First-principles data

Compound, System, Theory, Remark, Result
4H-silicon carbide, "B(C)–S(C) complex, in its lowest form at each charge", DFT-r2SCAN, not checked against measurements, "P_min (q = +1, E_F at VBM), lowest principal value of the elastic dipole tensor P_ij (P > 0 for expansion) 16.7 eV; intermediate principal value of the elastic dipole tensor (positive = expansive) for charge state +1, Fermi level at the VBM 22.5 eV; highest principal component of the elastic dipole tensor, P_max (charge state +1, Fermi level at the valence band maximum, positive for expansion of the host) 22.6 eV"
gallium(III) nitride, "B(Ga)–Zn(Ga) complex, in its lowest form at each charge", DD-r2SCAN, not checked against measurements, "lowest eigenvalue of the elastic dipole tensor in charge state 0 (positive for lattice expansion) -11.7 eV; intermediate eigenvalue of the elastic dipole tensor in charge state 0 (positive for lattice expansion) -7.3 eV; elastic dipole tensor, max. principal value (q = 0, > 0 for expansion) 0.8 eV"